DFT results

| Formula | Symmetry | System | Theory | Remark | Static dielectric constant κ | observed |
|---|---|---|---|---|---|---|
| zirconium(IV) oxide | No. 137 | shear strain of +1.5% between the [100] and [001] directions | r²SCAN | - | 54.1 | unstrained ZrO2 (tetragonal, P42/nmc): static permittivity = 26 (ceramic, 298 K, at 100 kHz) |
| SrMgC2O6 | No. 148 | +1% equibiaxial strain in (0001) | r²SCAN | - | 8.9 | - |
| MgZn2AsClI2 | No. 6 | - | r²SCAN | - | 8.2 | - |
| strontium silicofluoride | No. 225 | at the lattice parameters of SrTiF6 | r²SCAN | - | 5.9 | - |
| RbKBr2F2 | No. 63 | -1.5% equibiaxial strain in (100) | GGA-PBEsol | - | 8.5 | - |
| Ba2BeN2 | No. 139 | +1.5% strain applied along the [100] axis | PBEsol+D3(BJ) | doubtful | 40.3 | - |
| SrCaZrPbO6 | No. 146 | -1.6% strain applied along the [1-100] axis | r²SCAN | - | 20.7 | - |
| BiTlF6 | No. 148 | +2.4% equibiaxial strain in (10-10) | r²SCAN | - | 10.9 | - |
| ZrTi2Pt3Si3 | P3m1 | -1% biaxial strain in the (0001) plane | r²SCAN | - | 20.7 | - |
| SrAg6F8 | No. 148 | +3% [1-100] uniaxial strain, lateral dimensions fixed | GGA-PBEsol | doubtful | 12.4 | - |
| Zn6ZrO8 | No. 225 | - | r²SCAN | - | 26.8 | - |
| Sc2SeS2 | No. 6 | - | GGA-PBEsol | doubtful | 18.4 | - |
| LaLuCu2O2Se2 | P4mm | -2.4% uniaxial strain along [100], other dimensions held | r²SCAN | - | 18.8 | - |
| CsRbZnSe | No. 216 | - | r2SCAN+D3(BJ)-ATM | - | 17.8 | - |
| GaAl2N2P | P21 | - | GGA-PBEsol | - | 12.2 | - |
| BaInBO3F2 | No. 176 | - | GGA-PBEsol | - | 15.6 | - |
| LiHS | Ama2 | on the lattice of LiHSe | GGA-PBEsol | - | 5.9 | - |
| BNbO4 | No. 216 | - | GGA-PBEsol | - | 5.4 | - |
| tripotassium orthovanadate | No. 121 | - | r²SCAN | - | 5.9 | - |
| lithium aluminum disulfide | No. 122 | - | r²SCAN | - | 6.4 | - |
| 27R-carborundum | - | -0.8% equibiaxial strain in (0001) | GGA-PBEsol | - | 10.6 | unstrained SiC (4H, P63mc): static permittivity = 10.3 |
| Mg4BiPN6 | No. 8 | - | r²SCAN | - | 10.0 | - |
| Li7TaO6 | No. 146 | -2.4% strain applied along the [0001] axis | GGA-PBEsol | - | 12.5 | - |
| Na3LiSe2 | P-4m2 | - | GGA-PBEsol | - | 8.7 | - |